DFT results

At the r²SCAN level, the Si_2Ge≡Ge• dangling bond with added Cl, near the SiO2/relaxed Si0.5Ge0.5(001) interface (at a depth of 0.5 Å in the Si0.5Ge0.5 from interface 2) (remark: one site in one model; shallow levels aren't counted; a lower structure may be missing) shows a q (E_VBM ≤ E_F ≤ E_CBM, Si0.5Ge0.5) of 0.00 e.

According to r2SCAN on r2SCAN+rVV10 geometries, one Kr atom in fluorosilicate glass (SiOF) with 7% F (modelled as Si36F8O68) (at one cell's bottleneck, in a ring of 10 Si and 10 O atoms, centred 1.65 Å from the nearest atom of the undisturbed glass, closest contact Kr to F 2.71 Å) (remark: not checked against measurements; the glass is a bond-switching model) has an activation energy for permeation, from the gas phase to the top of the easiest path through the glass of 1.62 eV and an activation energy for diffusion, from the most stable site to the top of the easiest path through the glass of 1.67 eV.

At the GGA-PBEsol level, a substitutional rhodium dopant (RhNb) in bcc Nb (remark: this method missed its lab check) shows a relaxation volume of -5.1 Å³.

At the HSE level, a Si vacancy with added H near the interface of Si3N4 on Si(001) (d_int = 3.8 Å (in Si, from interface #1)) (remark: one site in one model; the defect moves or rebonds away from this site; includes a wider rearrangement of the stack; not checked against measurements) shows an E_b(H) at constant q = -2 (vs. free H atom, E_b > 0 means bound) of 2.12 eV and a H detachment energy to a free atom (electron chemical potential at the Si conduction band bottom, positive if bound) of 2.12 eV.

At the one-shot HSE06 on r2SCAN+rVV10 orbitals and geometries level, an m-Hf0.5Zr0.5O2 (001) slab in vacuum (P21/c, 6 cation layers) (Hf and Zr alternating by plane, 2×1 in-plane cell, bare surfaces, substitutional Lu on Hf (2) and O vacancies (1) per 53 Å² cell, dopants in the middle of the film) (remark: not checked against measurements) shows a Lu doping energy relative to bixbyite Lu2O3 as reactant and monoclinic HfO2 as product of 0.623 eV per Lu.

According to rev-vdW-DF2, Al–(Me-amd) bond cleavage in Al(Me-amd)(CH3)2* on Al-terminated NiAl(100), giving Al(CH3)2* + Me-amd* (Me-amd: N,N'-dimethylacetamidinate) (remark: this method puts whole depositions too far uphill) has a reaction energy at infinite separation of the adsorbed species of 0.09 eV.

At the r2SCAN+rVV10//rev-vdW-DF2 level, the reaction MoH2Cp2* → MoHCp2* + H* on Mo(110) precovered with 4.6 NH per nm² (slab area 1.75 × 10⁻¹⁴ cm² per cell) (remark: the same calculation in rev-vdW-DF2 missed its lab check on clean surfaces' barriers; an adsorbate's ring lies on the surface, and has nearly left its metal) shows a barrier height from the adsorbed reactant to the transition state of 0.15 eV.

According to HSE06+D3(BJ), a vacancy on a W site near the interface of amorphous HfO2 on monolayer WS2 (monolayer WS2 side of interface 2, 3.1 Å in, site with 6 S neighbours) (remark: one site in one model; this method missed its lab check) has a 33S isotropic hyperfine interaction at the main spin-bearing atom, charge state +3 of 22.2 MHz.

At the ωB97M-V/SMD//B3LYP-D4 level, the second transition state in the aqueous oxidation of the Si-Si bond of SiH3-SiH3 (a cluster model of silicon) by H2O2 (4 further explicit waters, etchant at 1 mol/L, multistep oxidation; at this point: Si-O forms, Si-Si breaks, O-O breaks and H transfer) shows a WBI of the Si–Si bond to the leaving group of 0.74, an intrinsic atomic orbital (IAO) charge on the Si center of 0.34 e, a q_IAO(leaving Si) of 0.63 e and a Wiberg bond index (WBI) for the incipient Si–O bond of 0.17.

According to LAK on r2SCAN+rVV10 geometries, γ-InSe:Si (R3m) with 6.25% of In replaced by Si (1.1 × 10^21 cm^-3) (bulk, supercell with neutral dopants, site next to 3 Se and 1 In in the upper (+z) half-layer, fixed undoped r2SCAN+rVV10 lattice, Wyckoff site symmetry 3m, spin-orbit coupling omitted) (remark: not checked against measurements) has a calculated forbidden energy gap of the dopant-free host of 1.149 eV.

At the transition-state theory on RPBE with PBEsol's prefactor level, an isolated Ti adatom at the B-type step (triangular microfacet) on Ru(0001) (remark: the same calculation in r2SCAN+rVV10 missed its lab check on barriers) shows a per-path rate constant for adatom hopping on the terrace at 25 °C of 4.1e+06 s⁻¹, a per-path rate constant for adatom hopping on the terrace at 100 °C of 6.6e+07 s⁻¹, a per-path rate constant for adatom hopping on the terrace at 250 °C of 1.5e+09 s⁻¹ and a per-path rate constant for adatom hopping on the terrace at 400 °C of 8.8e+09 s⁻¹.

At the PBEsol on HSE06 geometries level, a gallium substitutional on hafnium next to a nitrogen substitutional on oxygen (GaHf–NO) in HfZrO4 in Pc (polar orthorhombic phase, Hf and Zr in alternate (001) planes, charge +1, spin 1/2, on the O site with 2 Hf and 1 Zr at a mean 2.11 Å, about C1 symmetry, nucleus: O with 1 N at 1.38 Å, 1 Hf at 2.14 Å and 1 Zr at 2.31 Å, 1.38 Å from the atom with the most spin) shows a ¹⁷O hyperfine coupling (A_xx + A_yy + A_zz)/3 of -3.33 MHz, an axial component of the ¹⁷O hyperfine tensor, (A∥ − A_iso)/2 of -23.9 MHz, an electric quadrupole interaction constant eQV_zz/h of O-17 of -11.0 MHz and a Voronoi atomic spin population ρ of 0.139 electrons.

At the r2SCAN+rVV10//rev-vdW-DF2 level, the reaction Ir(C2H4)2(acac)* → Ir(CH3C(O)CC(CH3)O)(C2H4)2* + H* on Ir(111) precovered with 5.6 NH per nm² (1.61 nm² cell, acac: acetylacetonate) (remark: the same calculation in rev-vdW-DF2 missed its lab check on clean surfaces' barriers; the layer has a lower arrangement that the search missed; the layer rearranges into a higher form than its reference, and a lower one may exist; the search may have missed a lower arrangement of the layer) shows a barrier height from the adsorbed reactant to the transition state of 1.26 eV, an E_a,app (from the gas-phase reactant) of -0.78 eV and an E_TS(covered) − E_TS(clean), both relative to the gas phase of 1.61 eV.

At the LAK on r2SCAN geometries level, a Ga atom (neighbours O at 1.79, 1.90, 1.90 and 1.94 Å; nearest metal Ga at 3.09 Å; 4.75 Å from the defect) at an O vacancy (charge +1; the missing O was bonded to 2 Ga and 1 Zn; nearest metals Ga at 1.7 Å, Ga at 1.7 Å, Zn at 2.1 Å, Zn at 3.6 Å and Zn at 3.8 Å) in amorphous Ga-Zn oxide (Ga:Zn = 2:1) (remark: a learned potential made the glass; this form is never the stable one in HSE06) shows a s-channel spin population in the atom's projector augmented-wave sphere of 0.001 electrons, a n_p↑ − n_p↓ within the atomic PAW sphere of 0.002 electrons and a d-orbital spin population in the atom's PAW sphere of 0.001 electrons.

According to ωB97M-V/SMD//B3LYP-D4, the aqueous-phase reaction between CH3C(O)OOH and Si(OH)2(CH3)(OSiH3) forming CH3COOH and Si(OH)2(OCH3)(OSiH3) (un-ionized molecules at 1 M in pure water, without explicit solvation) (remark: checked against only a few measurements) has a Δ_rG(25 °C) of -330.2 kJ/mol and a change in electronic energy on reaction of -338.1 kJ/mol.

At the HISS level, a V_O–NH complex near the a-SiO2/monolayer MoS2 interface (1.8 Å from interface 1 on the amorphous SiO2 side) (remark: one site in one model; not checked against measurements) shows a passivation reaction energy (negative if exothermic) exchanging atoms with N2 molecules and H2 molecules (Fermi level at mid-gap of monolayer MoS2) of -3.57 eV and a passivation reaction energy (negative if exothermic) from NH3, releasing H2 (Fermi level at mid-gap of monolayer MoS2) of -2.34 eV.

According to HSE, a magnesium substitutional on hafnium next to a niobium substitutional on hafnium (MgHf–NbHf) in monoclinic HfO2 (charge -2, spin 1/2, about C1 symmetry, nucleus: Mg with 6 O at 2.05 to 2.28 Å, part of the defect, 3.78 Å from the atom with the most spin) (remark: the isotropic part lacks core polarization) has a principal value of A(²⁵Mg) with the lowest magnitude of -0.86 MHz, a ²⁵Mg principal hyperfine coupling constant of intermediate magnitude of -0.86 MHz and a largest-magnitude ²⁵Mg A-tensor eigenvalue of -1.27 MHz.

At the r2SCAN+rVV10 level, AlMe2(OiPr) adsorbed on bare β-Si3N4(0001) (undissociated, 0.67 molecules/nm²) (remark: the surface is metastable, as it has a lower form; at best metastable, as a reacted form is lower in r2SCAN+rVV10) shows a Bader charge on the adsorbate (net, positive for electron loss) of 0.07 e and a vacuum level shift ΔE_vac due to adsorption of -1.28 eV.

According to LDA, Na-substituted CaTiO3 perovskite (2 Na replacing Ca, 1 O vacancy, 8-f.u. cell) (lowest-energy configuration found, zero stress, space group P1, pseudocubic axes with a ≤ b ≤ c) (remark: the same calculation in PBEsol on the r2SCAN+rVV10 structure missed its lab check) has an ε_∞,aa of 6.00, an ion-clamped dielectric constant along b of 5.94 and a cc component of the high-frequency dielectric tensor ε_∞ of 5.77.

At the B3LYP-D4/C-PCM level, the aqueous cleavage of the Si-Sb bond of Si(OH)3-SbH2 (a cluster model of antimony-doped silicon) by HF (3 further explicit waters, etchant at 1 mol/L, associative path) (remark: this method missed its lab check) shows a Gibbs energy change at 25 °C on going from the structure at the foot of the ωB97M-V barrier to the one at its top of 62.7 kJ/mol.

According to optB88-vdW//rev-vdW-DF2, Rh(hfac)(CO)2 adsorbed on Rh(211) precovered with 5.6 CO per nm² (1.78 nm² cell, hfac: hexafluoroacetylacetonate) (remark: the same calculation in rev-vdW-DF2 missed its lab check on clean surfaces) has a chemisorption or physisorption energy (negative if bound) of -2.55 eV.

According to LAK ΔSCF on r2SCAN geometries, an N atom (bonded to 5 Ti at 2.06 to 2.15 Å; 3.1 Å from the defect's centre; in the electrode's outer plane) at N on O's site (2.0 Å into the amorphous ZrO2 from the electrode's outer plane) in a stack of TiN(001)–amorphous ZrO2–TiN(001) junction with O added at an areal density of 5.2 nm⁻² (remark: atoms' shifts narrowly missed their lab check; one small model of the interface) has a defect-induced shift in the N 1s binding energy of the same atom of -0.12 eV.

At the HISS level, a nickel interstitial defect (Ni(i)) in sapphire (Al2O3) (total spin moment of 0 μB in the 0 charge state and 1 μB in the -1 charge state) (remark: one charge is never the lowest (negative U); from an extrapolated curve; such barriers missed their lab check, and real ones can be far lower) shows a classical electron trapping barrier from configuration-coordinate potential energy curves, defect charge 0 before capture of 0.30 eV and a Marcus activation energy for electron capture by the defect in charge state 0 of 0.26 eV.

According to PBEsol ΔSCF on HSE06 geometries, a Zn atom (bonded to 3 O at 1.86 to 2.25 Å, 1 Zn at 2.59 Å and 1 Ga at 2.79 Å; 1.7 Å from the defect's centre; 0.8 Å into the amorphous InGaZnO4 from the interface) at an O vacancy (charge 0; 2.2 Å into the amorphous InGaZnO4 from the interface) in a stack of non-crystalline SiO2 layer over a non-crystalline InGaZnO4 underlayer (remark: atoms' shifts narrowly missed their lab check; one small model of the interface) has a defect-induced shift in the Zn 2p binding energy of the same atom of 0.35 eV, an initial-state Zn 2p binding energy shift relative to the same atom in the defect-free structure of 1.06 eV and a Zn 2p chemical shift due to final-state effects, relative to the same atom in the defect-free system of -0.71 eV.